Computed values

- N transport along the (11-21)/[1-100] symmetric tilt grain boundary in hexagonal close-packed Ru: DFT (r2SCAN) (remark: this method missed its lab check) energy of the substitutional N above the most stable state of N there 0.85 eV, energy of the interstitial N above the most stable state of N there 0.00 eV
- diffusion of nitrogen atoms through the body-centred cubic molybdenum lattice: RPBE (remark: the same calculation in r2SCAN missed its lab check) energy of the substitutional N above the most stable state of N there 0.87 eV, energy of the interstitial N above the most stable state of N there 0.00 eV
- boundary diffusion of N in fcc Rh along the Σ11 (113)[1-10] symmetric tilt boundary: RPBE (remark: the same calculation in r2SCAN missed its lab check) energy of the substitutional N above the most stable state of N there 0.93 eV, energy of the interstitial N above the most stable state of N there 0.00 eV